Computed values

Calculations on Ag2Au3Zn4 (C2/m) with r²SCAN yield an Au–Zn nearest-neighbor distance of 2.64 angstrom and an Ag–Zn nearest-neighbor distance of 2.71 angstrom.

With r2SCAN+rVV10, we obtain for orthorhombic Rb2FeCrSe4 (Fddd) a Cr–Se nearest-neighbor distance of 2.33 angstrom, a Fe–Se nearest-neighbor distance of 2.38 angstrom and a Rb–Se nearest-neighbor distance of 3.54 angstrom.

With r2SCAN+rVV10, we obtain for rhombohedral La4PTe3 (R-3m) a La–P nearest-neighbor distance of 3.00 angstrom and a La–Te nearest-neighbor distance of 3.19 angstrom.

Calculations on TaNb4Rh5 (P4/mmm) with r²SCAN yield a Ta–Rh nearest-neighbor distance of 2.76 angstrom and a Nb–Rh nearest-neighbor distance of 2.79 angstrom.

With r2SCAN+rVV10, we obtain for monoclinic Cs2NpSnTe4 (P2/m) a Np–Te nearest-neighbor distance of 3.04 angstrom, a Sn–Te nearest-neighbor distance of 3.17 angstrom and a Cs–Te nearest-neighbor distance of 3.75 angstrom.

Calculations on MnNi2Rh (P4/mmm) with r²SCAN yield a Mn–Rh nearest-neighbor distance of 2.57 angstrom and a shortest Ni–Ni bond length of 2.57 angstrom.

Calculations on TlCdSeCl (P3m1) with r2SCAN+rVV10 yield a Cd–Cl nearest-neighbor distance of 2.54 angstrom, a Cd–Se nearest-neighbor distance of 2.65 angstrom and a Tl–Cl nearest-neighbor distance of 3.08 angstrom.

With r²SCAN, we obtain for La4RhPt2 (C2/m) a La–Pt nearest-neighbor distance of 2.91 angstrom and a La–Rh nearest-neighbor distance of 2.93 angstrom.